crystal; symmetry; method; result
Ni2PdP; Cmcm; r2SCAN; maximum ρλ over the transport axes 17.2 ×10⁻¹⁶ Ω m²
CaAlGe; No. 187; r2SCAN; maximum ρλ over the transport axes 84.9 ×10⁻¹⁶ Ω m²
Ba3AuGa; No. 69; r2SCAN; maximum ρλ over the transport axes 54.4 ×10⁻¹⁶ Ω m²
Mg5ZnIn2; No. 139; r2SCAN; maximum ρλ over the transport axes 13.4 ×10⁻¹⁶ Ω m²
RhCuGe2; No. 26; r2SCAN; maximum ρλ over the transport axes 44.8 ×10⁻¹⁶ Ω m²
Mg4Pt2InGe; P-6m2; r2SCAN; maximum ρλ over the transport axes 229 ×10⁻¹⁶ Ω m²
La2RhCu; Amm2; r2SCAN; maximum ρλ over the transport axes 19.3 ×10⁻¹⁶ Ω m²
Cu6AuZn12; No. 148; r2SCAN; maximum ρλ over the transport axes 9.43 ×10⁻¹⁶ Ω m²
La6As3Te2Se; No. 12; r²SCAN+rVV10; maximum ρλ over the transport axes 27.9 ×10⁻¹⁶ Ω m²
La6ZnIn2; P-62m; r2SCAN; "maximum ρλ over the transport axes 47.6 ×10⁻¹⁶ Ω m²; transport spin polarization 5 %"
NbAuZnAl; No. 47; r2SCAN; maximum ρλ over the transport axes 15.6 ×10⁻¹⁶ Ω m²
LaMg4Ir; No. 51; r2SCAN; maximum ρλ over the transport axes 31.5 ×10⁻¹⁶ Ω m²
SrRuRhP2; No. 119; r2SCAN; maximum ρλ over the transport axes 49.5 ×10⁻¹⁶ Ω m²
Y2GaSi; Amm2; r2SCAN; maximum ρλ over the transport axes 175 ×10⁻¹⁶ Ω m²
La5IrAu2; No. 55; r2SCAN; maximum ρλ over the transport axes 31.9 ×10⁻¹⁶ Ω m²
Sc3Ag2Zn7; No. 166; r2SCAN; maximum ρλ over the transport axes 13.7 ×10⁻¹⁶ Ω m²
Cs2PtHg; P-3m1; r2SCAN; maximum ρλ over the transport axes 114 ×10⁻¹⁶ Ω m²
Ba2Ca2Au3; No. 12; r2SCAN; maximum ρλ over the transport axes 45.8 ×10⁻¹⁶ Ω m²
Cu3Ag2Ga8; No. 10; r2SCAN; maximum ρλ over the transport axes 14.1 ×10⁻¹⁶ Ω m²
Ho2Fe2Si2C; No. 12; r2SCAN; maximum ρλ over the transport axes 68.3 ×10⁻¹⁶ Ω m²
Ba4Mg3Zn; No. 123; r2SCAN; maximum ρλ over the transport axes 25.0 ×10⁻¹⁶ Ω m²
Cr4AlB6 MAB phase; -; r2SCAN; "maximum ρλ over the transport axes 96.9 ×10⁻¹⁶ Ω m²; transport spin polarization 33 %"
MoRuSi; No. 62; r2SCAN; maximum ρλ over the transport axes 28.8 ×10⁻¹⁶ Ω m²
Fe2AlSi; No. 123; r2SCAN; "maximum ρλ over the transport axes 10.0 ×10⁻¹⁶ Ω m²; transport spin polarization -16 %"